Computed values

trigonal NbMo<sub>3</sub>S<sub>2</sub>Se<sub>6</sub> (P3m1), point defect v<sub>Mo</sub><sup>0</sup> (site 3 of 3), 36-atom supercell, elemental reference states
functional: r²SCAN+rVV10
defect formation enthalpy ΔH<sub>f</sub>: 5.79 eV

tetragonal Ga<sub>2</sub>PBi (I-42d), point defect v<sub>P</sub><sup>0</sup>, 32-atom supercell, elemental reference states
functional: hybrid DFT (HSE06)
remark: doubtful: it includes the strain energy of another functional's geometry
defect formation enthalpy ΔH<sub>f</sub>: 3.31 eV

D022 MoNi3 (I4/mmm), neutral Mo vacancy, 36-atom cell, Mo-rich
functional: MS1
remark: doubtful: it includes the strain energy of another functional's geometry
defect formation enthalpy ΔH<sub>f</sub>: 1.77 eV

trigonal Pd<sub>4</sub>Te<sub>5</sub>S<sub>3</sub> (P3m1), point defect v<sub>Te</sub><sup>0</sup> (site 2 of 5), 36-atom supercell, elemental reference states
functional: hybrid DFT (HSE06)
remark: doubtful: it includes the strain energy of another functional's geometry
defect formation enthalpy ΔH<sub>f</sub>: 0.08 eV

tetragonal Sc<sub>4</sub>Ni<sub>5</sub>Zn (P4/mmm), point defect v<sub>Zn</sub><sup>0</sup>, 40-atom supercell, elemental reference states
functional: DFT (r2SCAN)
defect formation enthalpy ΔH<sub>f</sub>: 1.82 eV

triclinic La<sub>6</sub>Ge<sub>2</sub>Te<sub>3</sub>S (P-1), point defect v<sub>La</sub><sup>0</sup> (next to 1 Ge, 2 S and 3 Te), 36-atom supercell, elemental reference states
functional: WC
remark: doubtful: it includes the strain energy of another functional's geometry
defect formation enthalpy ΔH<sub>f</sub>: 3.31 eV

triclinic CsSnGaF<sub>6</sub> (P1), point defect v<sub>F</sub><sup>0</sup> (site 4 of 6), 27-atom supercell, elemental reference states
functional: N12
remark: doubtful: it includes the strain energy of another functional's geometry
defect formation enthalpy ΔH<sub>f</sub>: 5.46 eV

GaAl3P3As (Amm2), neutral P-on-Ga antisite, 32-atom cell, from the pure elements
functional: PET-MAD-S 1.6 (machine-learned potential)
defect formation enthalpy ΔH<sub>f</sub>: 2.33 eV

cubic PdGeTe (P2<sub>1</sub>3), point defect Te<sub>Ge</sub><sup>0</sup>, 24-atom supercell, elemental reference states
functional: hybrid DFT (HSE06)
remark: doubtful: it includes the strain energy of another functional's geometry
defect formation enthalpy ΔH<sub>f</sub>: 0.01 eV

Sr2In3 (Fdd2), neutral Sr vacancy, 30-atom cell, In-rich
functional: PET-OMat-S (machine-learned potential)
defect formation enthalpy ΔH<sub>f</sub>: 1.08 eV

rhombohedral Hf<sub>2</sub>Ti<sub>2</sub>C<sub>3</sub>N (R-3m), point defect v<sub>N</sub><sup>0</sup>, 32-atom supercell, elemental reference states
functional: rev-vdW-DF2
remark: doubtful: it includes the strain energy of another functional's geometry
defect formation enthalpy ΔH<sub>f</sub>: 3.08 eV

rhombohedral KRhTe<sub>2</sub> (R-3m), point defect O<sub>i</sub><sup>0</sup>, 28-atom supercell, elemental reference states
functional: DFT (PBEsol)
defect formation enthalpy ΔH<sub>f</sub>: -1.88 eV